| Crystal | Space group | Case | Method | Remark | Franck–Condon shift d$_{FC}$ in charge state -4, from the geometry of charge state -5 [eV] | S (q = -4, from the q = -5 geometry) | Effective vibrational quantum ħΩ at charge -4 along the generalized coordinate Q between charge states -4 and -5 [meV] | Franck–Condon shift d$_{FC}$ in charge state -5, from the geometry of charge state -4 [eV] | S (q = -5, from the q = -4 geometry) | Effective vibrational quantum ħΩ at charge -5 along the generalized coordinate Q between charge states -4 and -5 [meV] |
|---|---|---|---|---|---|---|---|---|---|---|
| ordered Hf$_{0.5}$Zr$_{0.5}$O$_2$ | Pc | Rh substituting for Hf (Rh$_{\mathrm{Hf}}$), net spin 1 μB at charge -4 and 0 μB at charge -5, in a metastable form at charge -4 | r2SCAN meta-GGA | it has rearranged away from the named sites; one charge is never the lowest (negative U); such values missed their lab check | 1.08 | 36 | 25 | 1.18 | 36 | 27 |